Simulation summary

We ran rigid-ion Morse (force field) on Mg3Zn2O5 (space group R-3m) and found that its bulk elastic modulus is 177 GPa.
When Cd4SSe2Te (space group Cm) is calculated with Stillinger-Weber (force field), the G$_{H}$ is 29.21 GPa, the polycrystalline Young's modulus (Hill) is 73.75 GPa, the maximum phonon frequency at Γ (simulation cell) is 356.1 cm^-1, the Poisson's ratio (Voigt–Reuss–Hill average) is 0.263, the v$_{L}$ (polycrystal) is 4.021 km/s and the S-wave velocity of the polycrystalline material is 2.282 km/s.
We ran HSE06 hybrid DFT on Pt$_{5}$Ga (space group Cmmm) and found that its density of states N(E) averaged over approximately E$_{F}$ ± 0.2 eV is 0.593 states/eV per atom, its G$_{H}$ is 63.01 GPa, its polycrystalline Young's modulus (Hill) is 174.5 GPa, its Poisson's ratio (Voigt–Reuss–Hill average) is 0.385, its v$_{L}$ (polycrystal) is 4.166 km/s and its S-wave velocity of the polycrystalline material is 1.805 km/s.
When kesterite CZGS is calculated with HSE06 hybrid DFT, the formation enthalpy is -0.59 eV atom⁻¹.
We ran r2SCAN meta-GGA on Na2MgSiTe4 (space group I-4) (remark: doubtful: it relaxed to a cell whose proportions differ from the given one's by over 8%) and found that its c$_{33}$ is 17.16 GPa, its c$_{44}$ is 11.11 GPa, its Poisson's ratio (Voigt–Reuss–Hill average) is 0.383, its v$_{L}$ (polycrystal) is 2.708 km/s, its S-wave velocity of the polycrystalline material is 1.180 km/s and its Debye characteristic temperature from elastic data is 121.9 K.
When Co$_{2}$PtNiAlSi (space group I2$_{1}$2$_{1}$2$_{1}$) (-1.5% biaxial strain in the (100) plane, other dimensions held) is calculated with r2SCAN meta-GGA, the lowest q = 0 optical phonon frequency ν$_{opt}$ (minus sign if imaginary) is 95.85 cm^-1.
When Ti$_{2}$W$_{2}$C$_{3}$ (space group Imm2) is calculated with DFT (PBEsol), the lowest q = 0 optical phonon frequency ν$_{opt}$ (minus sign if imaginary) is 108.7 cm^-1, the electron-phonon coupling constant λ is 0.474 and the mean free path of electrons at room temperature is 4.338 nm.
We ran DFT (PBEsol) on silver aluminum diselenide (space group P$\bar{4}$m2) and found that its formation enthalpy is -0.54 eV atom⁻¹.